Compound & Space group & System & Method & Remark & Result & experiment \\
\hline
InAlS3 & R3c & - & DFT (PBEsol) & without LO-TO splitting & highest optical phonon frequency at Γ 368 cm^-1 & - \\
monoclinic Si$_5$C$_3$ & Pm & neutral vacant Si site (site 2 of 5), Si-rich environment, 32 atoms per supercell & LAK & doubtful: it includes the strain energy of another functional's geometry & defect formation enthalpy ΔH$_f$ 3.18 eV & - \\
Zn2SSe & P-4m2 & neutral S vacancy, 32-atom cell, from the pure elements & SevenNet-0 (machine-learned potential) & - & defect formation enthalpy ΔH$_f$ 3.74 eV & - \\
HfTaNb4N6 & Pm & neutral Ta-on-Nb antisite (site 1 of 4), 24-atom cell & r2SCAN+SOC & - & N(E) within ~0.4 eV of E$_F$ 0.269 states/eV per atom & - \\
HfTiGe2O8 & I-4m2 & - & WC & - & formation enthalpy -2.56 eV atom⁻¹ & - \\
monoclinic Mg$_3$ZnCd$_2$Te$_6$ & Cm & (010) slab, t$_{film}$ = 13.6 Å & PBEsol+D3 & - & CBM depth below vacuum 3.58 eV & - \\
ScAl2GaO6 & R3 & - & DFT (PBEsol) & - & theoretical density 4.636 g/cc; mean NN distance 1.899 Å; unit-cell parameter a 4.979 Å; lattice constant c 13.24 Å; mean interatomic distance between scandium and its 6 nearest neighbouring atoms 2.114 Å; mean interatomic distance between aluminum and its 6 nearest neighbouring atoms 1.928 Å & - \\
cubic MoAl$_{12}$ & Im$\bar{3}$ & (001) slab, t$_{film}$ = 11.4 Å & DFT-LDA & doubtful: it includes the strain energy of another functional's geometry & γ$_{surf}$ 1.43 J/m2 & - \\
trigonal Si$_2$CGe & P3m1 & (11$\bar{2}$0) slab, t$_{film}$ = 5.2 Å & DFT (PBE) & - & mean NN distance 2.054 Å; film thickness measured between the outermost atomic centers 4.796 Å; shortest interatomic distance 1.739 Å & - \\
C11b WSi$_2$ & - & (001) slab, t$_{film}$ = 7.9 Å & DFT (PBE) & - & N(E) within ~0.2 eV of E$_F$ 0.600 states/eV per atom & - \\
hexagonal BiCu & P6$_3$/mmc & - & PBE+D4 & doubtful & N(E) within ~0.4 eV of E$_F$ 0.420 states/eV per atom & - \\
IrCu5Al4 & C2/m & (010) surface, 6.0 Å film & DFT (PBEsol) & - & mean NN distance 2.447 Å; film thickness measured between the outermost atomic centers 4.339 Å; shortest interatomic distance 2.389 Å & - \\
pilsenite (Bi4Te3) & R-3m & neutral N interstitial, 28-atom cell, Te-rich & DFT-LDA & doubtful: it includes the strain energy of another functional's geometry & defect formation enthalpy ΔH$_f$ 2.25 eV & - \\
HfTiO4 & P2/c & - & BLYP & - & volume per atom 13.3 A^3/atom & - \\
In2AlN2P & Cm & neutral In vacancy (site 3 of 4), 36-atom cell, from the pure elements & DFT (PBEsol) & - & defect formation enthalpy ΔH$_f$ 3.91 eV & - \\
VSi$_2$ & - & (001) surface slab, about 10 Å thick, with niobium in place of the outermost vanadium & rVV10 & - & N(E) within ~0.2 eV of E$_F$ 0.642 states/eV per atom & - \\
GaAl2As3 & P3m1 & neutral Al interstitial, 36-atom cell, from the pure elements & PET-OMat-S (machine-learned potential) & - & defect formation enthalpy ΔH$_f$ 2.61 eV & - \\
rhombohedral Mg$_3$Al$_2$O$_6$ & R3m & - & r2SCAN meta-GGA & - & theoretical largest E$_g$ near the Fermi energy 4.484 eV; theoretical gap between the highest occupied and lowest unoccupied levels 4.484 eV & - \\
rock-salt NaF & - & - & PET-MAD-S 1.6 (machine-learned potential) & - & bulk modulus B$_0$ 54 GPa & bulk modulus = 46.5 GPa (rocksalt, 293 K) \\
monoclinic HgZnSeSO$_8$ & Pm & F on the O site (site 2 of 6), 1 out of 16 & DFT (PBEsol) & - & M$_{tot}$ per cell 0.926 μ_B; largest on-site spin moment 0.175 μ_B & - \\
Mo3ReS8 & Pmm2 & neutral S vacancy (site 4 of 4), 24-atom cell, from the pure elements & r2SCAN+D3(BJ) & - & defect formation enthalpy ΔH$_f$ 1.97 eV & - \\
TaNbAl6 & C2/m & - & vdW-DF & doubtful: it includes the strain energy of another functional's geometry & formation enthalpy -0.34 eV atom⁻¹ & - \\
monoclinic TaWS$_4$ & Cm & - & r2SCAN meta-GGA & - & theoretical bandgap 0.00 eV & - \\
cubic LiCrRu$_2$ & Fm$\bar{3}$m & Ir on the Ru site, 1 out of 16 & WC & - & N(E) within ~0.4 eV of E$_F$ 0.767 states/eV per atom & - \\